| formula | symmetry | case | method | remark | result |
|---|---|---|---|---|---|
| indium monoarsenide | - | +3% (110) biaxial strain | PBE+D3(BJ) | - | energy relative to the unstrained cell 15.88 meV/atom; mean in-plane stress, positive in tension 2.929 GPa |
| AlNbO4 | Cmmm | +1% uniaxial strain along [001] | r²SCAN | - | energy relative to the unstrained cell 1.223 meV/atom; uniaxial stress, positive in tension 3.902 GPa |
| Na₂TaNbO₆ | No. 123 | -1.5% [100] uniaxial strain | PET-OMat-S (machine-learned potential) | - | energy relative to the unstrained cell 3.753 meV/atom; uniaxial stress, positive in tension -6.384 GPa |
| ordered Si₀.₅Ge₀.₅ | No. 40 | -0.8% [100] uniaxial strain | PET-MAD-S 1.6 (machine-learned potential) | - | energy relative to the unstrained cell 0.536 meV/atom; uniaxial stress, positive in tension -1.007 GPa |
| MgCd2SeTe2 | P3m1 | -2.4% uniaxial strain along [1-100], other dimensions held | GGA-PBEsol | - | energy relative to the unstrained cell 4.243 meV/atom; uniaxial stress, positive in tension -1.645 GPa |
| Zr₂NbN₃ | No. 164 | -2% (0001) biaxial strain | GGA-PBEsol | doubtful | energy relative to the unstrained cell 13.15 meV/atom |
| ordered Hg₀.₅Zn₀.₅S | No. 156 | -1.5% [112̄0] uniaxial strain | Stillinger-Weber (force field) | - | energy relative to the unstrained cell 1.327 meV/atom; uniaxial stress, positive in tension -1.235 GPa |
| BaB2ZrO6 | R-3 | -1% biaxial strain in the (0001) plane | GGA-PBEsol | - | energy relative to the unstrained cell 1.695 meV/atom; mean in-plane stress, positive in tension -1.966 GPa |
| CdHgS2 | P-4m2 | +2.25% shear strain between [110] and [001] | CHGNet 0.3.0+D3(BJ) (machine-learned potential) | - | energy relative to the unstrained cell 0.585 meV/atom; shear stress 0.319 GPa |
| germanium-III | - | +1.2% [110] uniaxial strain | CHGNet 0.3.0 (machine-learned potential) | doubtful: it relaxed to a cell whose proportions differ from the given one's by over 8% | energy relative to the unstrained cell 0.107 meV/atom; uniaxial stress, positive in tension 0.143 GPa |
| TiTa₂Nb₂Ru₅ | No. 123 | +3% (001) biaxial strain | PET-MAD-S 1.6 (machine-learned potential) | - | energy relative to the unstrained cell 13.32 meV/atom; mean in-plane stress, positive in tension 4.834 GPa |
| SnCSi₆ | No. 111 | -1.5% (001) biaxial strain | SevenNet-l3i5 (machine-learned potential) | - | energy relative to the unstrained cell 3.034 meV/atom; mean in-plane stress, positive in tension -1.698 GPa |
| alpha-dilithium oxide | - | +1.2% (110) biaxial strain | PET-MAD-S 1.6 (machine-learned potential) | - | energy relative to the unstrained cell 1.538 meV/atom; mean in-plane stress, positive in tension 2.546 GPa |
| tausonite (strontium titanium trioxide) | - | -0.8% (001) biaxial strain | rigid-ion Morse (force field) | - | energy relative to the unstrained cell 1.271 meV/atom; mean in-plane stress, positive in tension -2.135 GPa |
| ordered Hf₀.₅Zr₀.₅O₂ | No. 4 | +1.5% (010) biaxial strain | MACE-MPA-0 (machine-learned potential) | - | energy relative to the unstrained cell 6.598 meV/atom; mean in-plane stress, positive in tension 5.845 GPa |
| alpha-quartz SiO2 | P3121 | -2% biaxial strain in the (0001) plane | PET-OMat-S (machine-learned potential) | - | energy relative to the unstrained cell 3.302 meV/atom; mean in-plane stress, positive in tension -2.004 GPa |
| ordered SrBr₁.₅I₀.₅ | No. 187 | (101̄0) biaxial strain, ε∥ = +2.25%, ε⊥ = 0 | DFT-LDA | doubtful | energy relative to the unstrained cell 7.765 meV/atom |
| vacancy-ordered double perovskite cesium chlorostannate | - | +0.75% (001) biaxial strain | AM05 | - | energy relative to the unstrained cell 0.062 meV/atom; mean in-plane stress, positive in tension 0.087 GPa |
| alpha-SnO | P4/nmm | +2% biaxial strain in the (001) plane, other dimensions held | rVV10 | - | energy relative to the unstrained cell 7.521 meV/atom; mean in-plane stress, positive in tension 3.073 GPa |
| tricalcium tungstate | No. 148 | +2% (0001) biaxial strain | GGA-PBEsol | - | energy relative to the unstrained cell 5.696 meV/atom; mean in-plane stress, positive in tension 3.555 GPa |
| WMo3S7Se | P3m1 | -4.5% uniaxial strain along [1-100] | PET-MAD-S 1.6+D3(BJ) (machine-learned potential) | - | energy relative to the unstrained cell 25.32 meV/atom; uniaxial stress, positive in tension -10.35 GPa |
| BaCaTi2O6 | P4/mmm | +2% uniaxial strain along [001], other dimensions held | r2SCAN+SOC | - | energy relative to the unstrained cell 4.770 meV/atom; uniaxial stress, positive in tension 6.104 GPa |
| Fe₃NiB₄ | No. 8 | +0.5% [100] uniaxial strain | MACE-MPA-0 (machine-learned potential) | - | energy relative to the unstrained cell 0.132 meV/atom; uniaxial stress, positive in tension 1.111 GPa |
| Hf₆CN₃ | No. 6 | -0.75% (100) biaxial strain | PET-OMAD-S (machine-learned potential) | - | energy relative to the unstrained cell 2.086 meV/atom; mean in-plane stress, positive in tension -3.299 GPa |